{"compound": "CaMgInSiAs", "space_group": "P3m1", "method": "r²SCAN", "electronic permittivity by r2SCAN": 12.61}
{"compound": "YInSe3", "space_group": "Cmc21", "method": "r²SCAN", "electronic permittivity by r2SCAN": 6.27}
{"compound": "Li7BiS2", "space_group": "C2/m", "method": "r²SCAN", "electronic permittivity by r2SCAN": 5.40}
{"compound": "YIn3Se6", "space_group": "R3", "method": "r²SCAN", "electronic permittivity by r2SCAN": 9.50}
{"compound": "ZnBeS2", "space_group": "I-42d", "method": "r²SCAN", "electronic permittivity by r2SCAN": 5.23}
{"compound": "OsSi2P4", "space_group": "P2_1", "method": "r²SCAN", "electronic permittivity by r2SCAN": 14.73}
{"compound": "Zn2BeWN4", "space_group": "I-4", "method": "r²SCAN", "electronic permittivity by r2SCAN": 6.44}
{"compound": "HgAlSiO4(OH)", "space_group": "Pnma", "method": "r²SCAN", "electronic permittivity by r2SCAN": 3.64}